Computed values

r²SCAN predicts that a (10-11)-oriented LaBa2SbO6 surface (space group R-3) (top layer a half layer of La, then O) has a filled surface-state position with respect to the VB maximum of 0.15 eV, a depth of empty surface states below the conduction band minimum of 2.54 eV and a directionally averaged tensile surface stress of 0.9 N/m.
r²SCAN predicts that a (10-11)-oriented boron subphosphide surface (space group R-3m) (top layer P, then B) has a filled surface-state position with respect to the VB maximum of 0.74 eV, a depth of empty surface states below the conduction band minimum of 0.47 eV and a directionally averaged tensile surface stress of 3.1 N/m.
r²SCAN predicts that a (001)-oriented GdSO5H surface (space group P21/c) (top layer O, then H, 2 O and S) has a filled surface-state position with respect to the VB maximum of 0.69 eV, a depth of empty surface states below the conduction band minimum of 0.18 eV and a directionally averaged tensile surface stress of 1.6 N/m.
r2SCAN+U predicts that a (110)-oriented V2MgO4 surface (space group I41/a) (top layer a half layer of Mg, then V2O4, pattern: 1 of 2 that end so) has a filled surface-state position with respect to the VB maximum of 0.19 eV and a directionally averaged tensile surface stress of 0.9 N/m.
r2SCAN+U predicts that a (10-14)-oriented MoCrF6 surface (space group R-3) (top layer F, then F and CrMoF2) has a filled surface-state position with respect to the VB maximum of 1.34 eV, a depth of empty surface states below the conduction band minimum of 0.73 eV and a directionally averaged tensile surface stress of -0.3 N/m.
r2SCAN+rVV10 gives the (10-3) surface of C9H4FeN2O4 (space group P21/c) (ending in O (out of ON) over H, C (out of FeC2ON), half a plane of C4O2H2, FeCON (out of FeC2ON), C2OH, ON, C6H2, N (out of ON) and C2OH) a filled surface-state position with respect to the VB maximum of 0.18 eV and a directionally averaged tensile surface stress of 0.1 N/m.
r2SCAN+U gives a (110)-oriented AlFeF5 surface (space group Immm) (top layer a half layer of F, then F and FeAlF2) a filled surface-state position with respect to the VB maximum of 0.31 eV, a depth of empty surface states below the conduction band minimum of 0.35 eV and a directionally averaged tensile surface stress of 2.1 N/m.
r2SCAN+rVV10 gives a (116)-oriented Ca2Sr2As2O surface (space group I4/mmm) (top layer a half layer of Ca, then As) a filled surface-state position with respect to the VB maximum of 0.16 eV, a depth of empty surface states below the conduction band minimum of 0.20 eV and a directionally averaged tensile surface stress of 0.2 N/m.
r²SCAN predicts that a (010)-oriented potassium neodymium double tungstate surface (space group C2/m) (top layer Nd, then 2 O and W) (remark: 4f levels left out) has a filled surface-state position with respect to the VB maximum of 0.21 eV, a depth of empty surface states below the conduction band minimum of 0.15 eV and a directionally averaged tensile surface stress of -0.2 N/m.
r2SCAN+U gives a (110)-oriented CrNaSi2O6 pyroxene surface (top layer O, then CrO) a filled surface-state position with respect to the VB maximum of 0.47 eV, a depth of empty surface states below the conduction band minimum of 0.34 eV and a directionally averaged tensile surface stress of 0.6 N/m.
r²SCAN predicts that the (110) surface of Ca2Ge7O16 (space group P-4b2) (ending in 4 O over 2 Ge) has a filled surface-state position with respect to the VB maximum of 1.60 eV, a depth of empty surface states below the conduction band minimum of 0.29 eV and a directionally averaged tensile surface stress of 1.0 N/m.
r2SCAN+U predicts that the (010) surface of K4Fe2O5 (space group P21/c) (ending in O over O and KFe) has a filled surface-state position with respect to the VB maximum of 0.39 eV, a depth of empty surface states below the conduction band minimum of 1.74 eV and a directionally averaged tensile surface stress of 0.3 N/m.
r²SCAN predicts that a (31-1)-oriented Hf3Sr2O8 surface (space group C2/m) (top layer 2 O, then Hf) has a filled surface-state position with respect to the VB maximum of 0.33 eV and a directionally averaged tensile surface stress of 0.5 N/m.
r²SCAN predicts that the (11-20) surface of GaF3 (space group R-3c) (ending in 2 F over F) has a filled surface-state position with respect to the VB maximum of 1.86 eV and a directionally averaged tensile surface stress of -0.1 N/m.
r2SCAN+rVV10 predicts that a (011)-oriented C7H3NO4Pb surface (space group P21/c) (top layer H (out of C2O2H3), then H (out of ONH), C, a half layer of C, PbO, ON (out of ONH), Pb, C2O2H2 (out of C2O2H3) and OH) has a filled surface-state position with respect to the VB maximum of 0.29 eV and a directionally averaged tensile surface stress of 0.1 N/m.
r2SCAN+U gives the (10-14) surface of ZnMnO3 (space group R-3) (ending in O over 2 O) a filled surface-state position with respect to the VB maximum of 0.39 eV, a depth of empty surface states below the conduction band minimum of 0.44 eV and a directionally averaged tensile surface stress of 2.7 N/m.
r2SCAN+U predicts that a (10-14)-oriented CaNiC2O6 surface (space group R-3) (top layer O, then O and C) has a filled surface-state position with respect to the VB maximum of 0.30 eV, a depth of empty surface states below the conduction band minimum of 0.41 eV and a directionally averaged tensile surface stress of 1.2 N/m.
r2SCAN+rVV10 gives a (010)-oriented C10H18N2O7 surface (space group Pc) (top layer a half layer of H, then HO (out of CHO), H (out of CH), CH, CH (out of CH2), C (out of CH3), H, O, C (out of CON), ON (out of CON), 3 H (out of CH3), H (out of CH2), C (out of CH), C (out of CHO), H, a half layer of H and H) a filled surface-state position with respect to the VB maximum of 0.45 eV and a directionally averaged tensile surface stress of 0.1 N/m.
r²SCAN gives a (11-20)-oriented SnNbP3O12 surface (space group R3c) (top layer 4 O, then P and 2 P) a filled surface-state position with respect to the VB maximum of 2.72 eV and a directionally averaged tensile surface stress of 1.1 N/m.
r²SCAN gives a (01-12)-oriented ZnMg3O4 surface (space group R-3m) (top layer a half layer of O, then a half layer of Mg, a half layer of O and MgZn) a filled surface-state position with respect to the VB maximum of 1.57 eV, a depth of empty surface states below the conduction band minimum of 0.59 eV and a directionally averaged tensile surface stress of 0.0 N/m.
r²SCAN gives a (001)-oriented dipotassium fluorophosphate surface (space group Pnma) (top layer K, then 2 O) a filled surface-state position with respect to the VB maximum of 0.19 eV and a directionally averaged tensile surface stress of 0.2 N/m.
r²SCAN gives the (001) surface of ZnHfN2 (space group I41/amd) (ending in N over ZnHf) a filled surface-state position with respect to the VB maximum of 0.34 eV, a depth of empty surface states below the conduction band minimum of 0.19 eV and a directionally averaged tensile surface stress of 3.9 N/m.
r2SCAN+rVV10 predicts that a (001)-oriented Sr3SbP surface (space group Pnma) (top layer 2 Sr, then Sr) has a filled surface-state position with respect to the VB maximum of 0.15 eV and a directionally averaged tensile surface stress of 0.2 N/m.
r²SCAN gives a (110)-oriented half-Heusler PtScSb surface (top layer PtScSb, then PtScSb) a filled surface-state position with respect to the VB maximum of 0.11 eV, a depth of empty surface states below the conduction band minimum of 0.48 eV and a directionally averaged tensile surface stress of 1.3 N/m.